Calculated properties

* rhombohedral magnesium aluminum sulfide MgAl₂S₄ (space group R3̄m), holes in the valence band: HSE06 + spin-orbit coupling (S²σ/τ)_max at T = 300 K 10 ×10¹⁰ W/(m K² s), (S²σ/τ)_max at T = 600 K 23 ×10¹⁰ W/(m K² s), (S²σ/τ)_max at T = 900 K 36 ×10¹⁰ W/(m K² s)
* monoclinic gadolinium tungsten oxide Gd₂W₂O₉ (space group P2₁/c): r2SCAN average self-force constant of Gd 179 N/m, average self-force constant of W 739 N/m, average self-force constant of O 243 N/m
* hexagonal niobium telluride Nb₃Te₄ (space group P6₃/m): r²SCAN+rVV10 Nb c-axis RMS displacement at 298 K 0.084 Å, 298 K rms displacement ⟨u_⊥c²⟩^(1/2) of niobium atoms 0.074 Å, Te c-axis RMS displacement at 298 K 0.074 Å, 298 K rms displacement ⟨u_⊥c²⟩^(1/2) of tellurium atoms 0.082 Å
* tetragonal Ag₂CdGeO₄ (space group I4̄), electron transport: HSE06 + spin-orbit coupling thermopower S with 1e+18 carriers/cm³ at 900 K -441 μV K⁻¹, thermopower S with 1e+19 carriers/cm³ at 900 K -278 μV K⁻¹, thermopower S with 1e+20 carriers/cm³ at 900 K -112 μV K⁻¹
* jeppeite (K₂Ti₆O₁₃) (space group C2/m), absolute temperature 600 K: r2SCAN cubic anharmonic force as a percentage of the harmonic force at classical thermal displacements 20, percentage contribution of four-phonon processes to the scattering of heat-carrying phonons 12, wave-like tunneling share of κL in percent 39
* orthorhombic Ba₄Te₃Se (space group Cmmm), absolute temperature 600 K: r²SCAN+rVV10 κL along a 2.2 W/(m K), κL,b 2.0 W/(m K), κL,c 2.4 W/(m K)
* tetragonal Sr₂MnGe₂O₇ (space group P4̄2₁m): r²SCAN+U distance between the nearest germanium and oxygen atoms 1.72 Å, distance between the nearest manganese and oxygen atoms 2.03 Å, distance between the nearest strontium and oxygen atoms 2.57 Å
* orthorhombic Mg₃(BO₃)₂ (space group Pnnm), absolute temperature 600 K: r2SCAN κL along a 6.6 W/(m K), κL,b 6.1 W/(m K), κL,c 5.1 W/(m K)
* olivine-type BeAl₂O₄: r2SCAN ω_max 1099 1/cm, maximum longitudinal phonon frequency at the Gamma point 1099 1/cm, average phonon frequency 540 1/cm, first-moment Debye temperature 1035 K, widest phononic band gap 0 1/cm, zero-point energy (ZPE) 100.4 meV per atom; vs experimental value: Debye temperature = 1072.1 K (olivine, 298 K, from elastic constants, ultrasonic pulse)
* monoclinic BaFe(AsO₄)₂ (space group C2/m): r²SCAN+U atomic volume 14 Å^3/atom
* monoclinic lutetium niobium oxide LuNbO₄ (space group P2/c), absolute temperature 600 K: r2SCAN cubic anharmonic force as a percentage of the harmonic force at classical thermal displacements 19, percentage contribution of four-phonon processes to the scattering of heat-carrying phonons 9, wave-like tunneling share of κL in percent 19
* Rb7NaSi8 (space group Pa-3): r2SCAN ω_max 489 1/cm, average phonon frequency 156 1/cm, first-moment Debye temperature 300 K, widest phononic band gap 120 1/cm, zero-point energy (ZPE) 29.1 meV per atom, specific isochoric heat capacity cv at T = 298 K 0.439 J g⁻¹ K⁻¹